Simulation summary

IrNi₂ (I4/mmm, tetragonal), (001) slab, 10.3 Å thin film by DFT (r2SCAN) → electron work function 4.85 eV
Pd₃Se₄ (C2/m, monoclinic), (001) slab, 11.1 Å thin film by DFT (PBEsol) → electron work function 5.29 eV
TiIn₂ (Cmmm, orthorhombic), (100) slab, 6.3 Å thin film by r2SCAN+SOC → electron work function 4.16 eV
Fe₂PdNi (I4/mmm, tetragonal), (100) slab, 7.2 Å thin film by HSEsol (remark: doubtful: the cells may be in different spin or electronic states, so their differences needn't come from the stated change) → electron work function 4.35 eV
AgCu₆ (Immm, orthorhombic), (010) slab, 7.0 Å thin film by DFT (PBEsol) → electron work function 4.49 eV
TaNiSi (R3̄m, rhombohedral), (112̄0) slab, 7.7 Å thin film by MS-B86bl → electron work function 4.25 eV
TiNbCN (I4₁md, tetragonal), (110) slab, 4.6 Å thin film by DFT (r2SCAN) → electron work function 3.64 eV
Y₂ZnSn (P2₁/m, monoclinic), (010) slab, 8.4 Å thin film by r2SCAN+D3(BJ)-ATM → electron work function 3.25 eV
AgAsS (Pnma, orthorhombic), (001) slab, 5.9 Å thin film by HLE17 (remark: doubtful) → electron work function 5.59 eV
La₂SbTe₃ (P4/nmm, tetragonal), (100) slab, 6.6 Å thin film by DFT (LDA) → electron work function 4.38 eV
Ge2SnTe4 (C2/m), (110) surface, 15.5 Å film by r2SCAN+SOC → electron work function 4.87 eV
Ni3CuAl2 (Cmmm), (100) surface, 6.9 Å film by DFT (LDA) → electron work function 4.75 eV
MgY₃Ir₃Zn₂ (Amm2, orthorhombic), (010) slab, 18.3 Å thin film by DFT (PBEsol) → electron work function 3.02 eV
Pt₄Cu (I4/m, tetragonal), (110) slab, 12.9 Å thin film by r2SCAN+rVV10 → electron work function 5.42 eV
HfTa3WC5 (I4mm), (110) surface, 8.9 Å film by DFT (r2SCAN) → electron work function 3.51 eV
Hf₂NbTe₆ (C2/m, monoclinic), freestanding sheet, 1-layer by rVV10 → electron work function 4.78 eV
SrMg₂Ir₂ (I4/mmm, tetragonal), (100) slab, 6.5 Å thin film by hybrid DFT (HSE06) → electron work function 3.96 eV
HfTi₂Ga₂ (P4/mbm, tetragonal), (100) slab, 10.8 Å thin film by SG4 → electron work function 3.88 eV
La₂Ni₂Ga (C2/c, monoclinic), (010) slab, 11.0 Å thin film by r2SCAN+rVV10 → electron work function 3.06 eV
Cu₂Al, (101̄0)-oriented film, ~11 Å thick ({211} of the parent cubic lattice), outermost Al replaced by Ag by hybrid DFT (HSE06) → electron work function 4.25 eV
IrCo₂Pt (R3̄m, rhombohedral), (112̄0) slab, 4.0 Å thin film by hybrid DFT (HSE06) (remark: doubtful) → electron work function 4.16 eV
Ba₃In₂Ge₂ (Immm, orthorhombic), (100) slab, 11.2 Å thin film by r2SCAN+SOC → electron work function 3.15 eV
Ti3SiC (Pnma), (001) surface, 17.6 Å film by DFT (PBEsol) → electron work function 4.03 eV
MoSi2-type Au₂Al, (100) slab, 6.7 Å thin film by r2SCAN+SOC → electron work function 4.46 eV